Calculated properties

[DFT-r2SCAN] SnAg2YS4 in P2/m: S 3p electron count per atom (filled states) = 4.8, mean energy of the filled sulfur 3p states measured from the Fermi level = -3.48 eV
[DFT-r2SCAN] SnNb14Sb in Cmmm: Sb 5s electron count per atom (filled states) = 1.4, mean energy of the filled antimony 5s states measured from the Fermi level = -10.81 eV, Sb 5p electron count per atom (filled states) = 3.3, mean energy of the filled antimony 5p states measured from the Fermi level = -4.31 eV
[DFT-r2SCAN] Ga2In4Mg5 in Pbam: In 5s electron count per atom (filled states) = 1.3, mean energy of the filled indium 5s states measured from the Fermi level = -5.52 eV, In 5p electron count per atom (filled states) = 2.6, mean energy of the filled indium 5p states measured from the Fermi level = -3.12 eV, Ga 4s electron count per atom (filled states) = 1.4, mean energy of the filled gallium 4s states measured from the Fermi level = -6.41 eV
[DFT-r2SCAN] PbCuDy in P6_3/mmc: Pb 6p electron count per atom (filled states) = 3.3, mean energy of the filled lead 6p states measured from the Fermi level = -2.61 eV
[DFT-r2SCAN] AuPdMg in P6_3/mmc: Pd 4d electron count per atom (filled states) = 9.6, mean energy of the filled palladium 4d states measured from the Fermi level = -2.50 eV, Au 5d electron count per atom (filled states) = 9.8, mean energy of the filled gold 5d states measured from the Fermi level = -4.91 eV
[r2SCAN+U] Na5MoO5 in C2/m: Mo 4d electron count per atom (filled states) = 3.6, band center ε_4d − E_VBM of occupied Mo states = -4.59 eV, O 2p electron count per atom (filled states) = 5.1, band center ε_2p − E_VBM of occupied O states = -3.02 eV
[r2SCAN+rVV10] C26H36N2O6P2 in P-1: C 2p electron count per atom (filled states) = 2.9, band center ε_2p − E_VBM of occupied C states = -4.50 eV, H 1s electron count per atom (filled states) = 0.7, band center ε_1s − E_VBM of occupied H states = -4.96 eV, P 3p electron count per atom (filled states) = 1.2, band center ε_3p − E_VBM of occupied P states = -5.88 eV
[r2SCAN+rVV10] CoSc6Te5 in C2/m: Te 5p electron count per atom (filled states) = 4.7, mean energy of the filled tellurium 5p states measured from the Fermi level = -3.69 eV
[r2SCAN+rVV10] SrTeS3 in Pnma: Te 5s electron count per atom (filled states) = 1.8, band center ε_5s − E_VBM of occupied Te states = -11.72 eV, Te 5p electron count per atom (filled states) = 3.2, S 3p electron count per atom (filled states) = 4.8, band center ε_3p − E_VBM of occupied S states = -2.19 eV
[DFT-r2SCAN] Pt4La2B in P2_1/m: La 5d electron count per atom (filled states) = 2.0, mean energy of the filled lanthanum 5d states measured from the Fermi level = -3.07 eV, La 4f electron count per atom (filled states) = 0.2, mean energy of the filled lanthanum 4f states measured from the Fermi level = -2.52 eV, Pt 5d electron count per atom (filled states) = 8.9, mean energy of the filled platinum 5d states measured from the Fermi level = -3.54 eV
[DFT-r2SCAN] NiLa2Ge3 in Fmmm: La 5d electron count per atom (filled states) = 2.1, mean energy of the filled lanthanum 5d states measured from the Fermi level = -2.30 eV, La 4f electron count per atom (filled states) = 0.2, mean energy of the filled lanthanum 4f states measured from the Fermi level = -1.71 eV, Ni 3d electron count per atom (filled states) = 8.9, mean energy of the filled nickel 3d states measured from the Fermi level = -1.79 eV
[r2SCAN+rVV10] Hg2PbRb2Se4 in C2/m: Rb 4p electron count per atom (filled states) = 6.0, band center ε_4p − E_VBM of occupied Rb states = -10.94 eV, Pb 6s electron count per atom (filled states) = 2.0, band center ε_6s − E_VBM of occupied Pb states = -7.09 eV, Pb 6p electron count per atom (filled states) = 1.7, Hg 5d electron count per atom (filled states) = 10
[DFT-r2SCAN] Pd6NiCo2 in Fmmm: Co 3d electron count per atom (filled states) = 7.6, mean energy of the filled cobalt 3d states measured from the Fermi level = -2.76 eV, Ni 3d electron count per atom (filled states) = 8.7, mean energy of the filled nickel 3d states measured from the Fermi level = -2.01 eV, Pd 4d electron count per atom (filled states) = 9.3, mean energy of the filled palladium 4d states measured from the Fermi level = -2.90 eV
[r2SCAN+rVV10] TcLa6Br10 in P-1: La 5d electron count per atom (filled states) = 1.8, band center ε_5d − E_VBM of occupied La states = -2.92 eV, La 4f electron count per atom (filled states) = 0.2, band center ε_4f − E_VBM of occupied La states = -2.29 eV, Tc 4d electron count per atom (filled states) = 6.2, band center ε_4d − E_VBM of occupied Tc states = -1.39 eV
[DFT-r2SCAN] MgIn in P4/mmm: In 5s electron count per atom (filled states) = 1.4, mean energy of the filled indium 5s states measured from the Fermi level = -5.44 eV, In 5p electron count per atom (filled states) = 2.8, mean energy of the filled indium 5p states measured from the Fermi level = -3.00 eV
[r2SCAN+rVV10] NbSbF10 in P-1: Nb 4d electron count per atom (filled states) = 2.2, band center ε_4d − E_VBM of occupied Nb states = -3.30 eV, Sb 5s electron count per atom (filled states) = 0.6, band center ε_5s − E_VBM of occupied Sb states = -6.93 eV, Sb 5p electron count per atom (filled states) = 0.8, band center ε_5p − E_VBM of occupied Sb states = -3.48 eV
[DFT-r2SCAN] Sn4AgPd3La2 in P-4m2: La 5d electron count per atom (filled states) = 2.1, mean energy of the filled lanthanum 5d states measured from the Fermi level = -2.08 eV, La 4f electron count per atom (filled states) = 0.1, mean energy of the filled lanthanum 4f states measured from the Fermi level = -1.56 eV, Pd 4d electron count per atom (filled states) = 9.3, mean energy of the filled palladium 4d states measured from the Fermi level = -3.35 eV
[r2SCAN+rVV10] Mg2LaSb2 in I4/mmm: La 5d electron count per atom (filled states) = 2.2, mean energy of the filled lanthanum 5d states measured from the Fermi level = -2.35 eV, La 4f electron count per atom (filled states) = 0.2, mean energy of the filled lanthanum 4f states measured from the Fermi level = -1.88 eV, Sb 5s electron count per atom (filled states) = 1.7, mean energy of the filled antimony 5s states measured from the Fermi level = -10.00 eV
[DFT-r2SCAN] Ga3CuTi2 in Fmmm: Ti 3d electron count per atom (filled states) = 3.0, mean energy of the filled titanium 3d states measured from the Fermi level = -1.73 eV, Cu 3d electron count per atom (filled states) = 9.7, mean energy of the filled copper 3d states measured from the Fermi level = -3.67 eV, Ga 4s electron count per atom (filled states) = 1.1, mean energy of the filled gallium 4s states measured from the Fermi level = -7.47 eV
[DFT-r2SCAN] Dy3WO9B in P6_3: O 2p electron count per atom (filled states) = 4.9, band center ε_2p − E_VBM of occupied O states = -2.10 eV
[DFT-r2SCAN] Al6AgLa in P4/mmm: La 5d electron count per atom (filled states) = 2.2, mean energy of the filled lanthanum 5d states measured from the Fermi level = -2.67 eV, La 4f electron count per atom (filled states) = 0.2, mean energy of the filled lanthanum 4f states measured from the Fermi level = -1.35 eV, Ag 4d electron count per atom (filled states) = 9.7, mean energy of the filled silver 4d states measured from the Fermi level = -6.64 eV
[DFT-r2SCAN] Pd5Cd in Cmmm: Pd 4d electron count per atom (filled states) = 9.4, mean energy of the filled palladium 4d states measured from the Fermi level = -2.34 eV, Cd 4d electron count per atom (filled states) = 10, mean energy of the filled cadmium 4d states measured from the Fermi level = -8.58 eV
[DFT-r2SCAN] In3ZnAg4Ba2 in P-4m2: Ba 5p electron count per atom (filled states) = 6.0, mean energy of the filled barium 5p states measured from the Fermi level = -13.88 eV, Ag 4d electron count per atom (filled states) = 9.8, mean energy of the filled silver 4d states measured from the Fermi level = -5.01 eV, Zn 3d electron count per atom (filled states) = 10, mean energy of the filled zinc 3d states measured from the Fermi level = -7.43 eV
[DFT-r2SCAN] Cu9Mg2Sc in R-3m: Sc 3d electron count per atom (filled states) = 1.9, mean energy of the filled scandium 3d states measured from the Fermi level = -2.26 eV, Cu 3d electron count per atom (filled states) = 9.8, mean energy of the filled copper 3d states measured from the Fermi level = -3.24 eV